[r2SCAN] InGaZnO4 in the amorphous state, Ga atom (bonded to 4 O; 2.83 Å from the defect) at interstitial H (charge -1; as H on metal; nearest metals Ga at 1.6 Å, Zn at 2.0 Å, Ga at 2.8 Å, In at 3.0 Å and Ga at 3.3 Å) (remark: not checked against measurements; a learned potential made the glass; usually not the lowest form at this charge; includes a lasting rearrangement of the glass; without the cell's charged background, about 0.2 eV higher per unit of positive charge; with the core hole its sign may differ): initial-state ΔBE(Ga 1s) vs. the Ga mean in the defect-free film = 0.51 eV, initial-state Ga 1s core-level shift (CLS) from the same atom's binding energy in the pristine structure = 0.44 eV
[r2SCAN] Ga2O3 in the amorphous state, Ga atom (with a share of the trapped electrons; neighbours O at 1.92, 1.95 and 1.97 Å; nearest metal Ga at 2.36 Å; 2.71 Å from the defect) at an O vacancy holding one H (charge -1; as H on metal; the missing O was bonded to 3 Ga; nearest metals Ga at 1.7 Å, Ga at 1.9 Å, Ga at 2.2 Å, Ga at 2.7 Å and Ga at 3.2 Å) (remark: not checked against measurements; a learned potential made the glass; metals trap two of the electrons, and in HSE06 such forms are almost never as stable as charge +1; without the cell's charged background, about 0.2 eV higher per unit of positive charge; with the core hole its sign may differ): initial-state ΔBE(Ga 1s) vs. the Ga mean in the defect-free film = -0.25 eV, initial-state Ga 1s core-level shift (CLS) from the same atom's binding energy in the pristine structure = -0.91 eV